Simulation summary

[PBEsol] Sc6SeS5 (space group C2/m): ΔH_f = -2.0 eV per atom
[optB88-vdW] Hf2AlB6 (space group P6/mmm) (remark: doubtful: it includes the strain energy of another functional's geometry): ΔH_f = -0.7 eV per atom
[MACE-MPA-0 (machine-learned potential)] Zr2TiNi (space group P4mm): ΔH_f = -0.2 eV per atom
[PBEsol] Hf2TiIr2PdZnIn2 (space group Amm2): ΔH_f = -0.6 eV per atom
[r2SCAN] Ca2AuBi (space group Fm-3m): ΔH_f = -0.9 eV per atom
[MACE-MPA-0 (machine-learned potential)] Cu2AgInTiSe4 (space group P-42m): ΔH_f = -0.4 eV per atom
[PET-OMat-S (machine-learned potential)] Fe13Co3 (space group P4/mmm): ΔH_f = 0.0 eV per atom
[PBEsol] Nb4Rh (space group R-3m): ΔH_f = -0.2 eV per atom
[HSE06] ScMn2C2 (space group Fddd): ΔH_f = 0.3 eV per atom
[PBEsol] LaCu3 (space group P6_3/mmc): ΔH_f = -0.1 eV per atom
[MACE-MPA-0 (machine-learned potential)] Ga2GeSe (space group I-42d): ΔH_f = -0.2 eV per atom
[HSE06] Ti2RuNi2Al5 (space group P4/mmm) (remark: doubtful: it includes the strain energy of another functional's geometry): ΔH_f = -0.7 eV per atom